Calculated properties

HfO2 (hafnia) (Pca21, #29), complex formed by O-site F and H in an interstitial position, charge -1, spin 1/2, on the O site with 3 Hf at a mean 2.10 Å, about C1 symmetry, nucleus: O with 3 Hf at 2.04 to 2.14 Å and 1 H at 2.31 Å, 2.14 Å from the atom with the most spin by DD-PBE0 on HSE06 geometries (remark: this charge is never the stable one; the electron may be partly the host's own) => isotropic part of the ¹⁷O hyperfine tensor -15.0 MHz, axial component of the ¹⁷O hyperfine tensor, (A∥ − A_iso)/2 -5.59 MHz, ¹⁷O CQ 1.74 MHz, Voronoi spin population of the atom 0.070 electrons
sapphire (aluminum oxide), complex formed by Al-site Si and a native O interstitial, charge 0, spin 1/2, about C1 symmetry, nucleus: O with 1 Si at 1.70 Å and 3 Al at 1.90 to 2.02 Å, 2.08 Å from the atom with the most spin by r2SCAN on HSE06 geometries (remark: this charge is never the stable one; in a test radical the isotropic part was over 25% off the all-electron value) => isotropic part of the ¹⁷O hyperfine tensor -45.1 MHz, axial component of the ¹⁷O hyperfine tensor, (A∥ − A_iso)/2 -8.18 MHz
baddeleyite (zirconium dioxide), complex formed by Zr-site Hf and Zr-site Mg, charge -1, spin 1/2, about C1 symmetry, nucleus: O with 1 Mg at 2.18 Å, 1 Zr at 2.20 Å and 1 Hf at 2.23 Å, with the most spin by HSE06 (remark: this charge is never the stable one) => isotropic part of the ¹⁷O hyperfine tensor -44.3 MHz, axial component of the ¹⁷O hyperfine tensor, (A∥ − A_iso)/2 -128 MHz, ¹⁷O CQ -15.2 MHz, asymmetry parameter of the electric-field-gradient (EFG) tensor 0.07, Voronoi spin population of the atom 0.877 electrons, s-orbital spin population in the atom's PAW sphere 0.012 electrons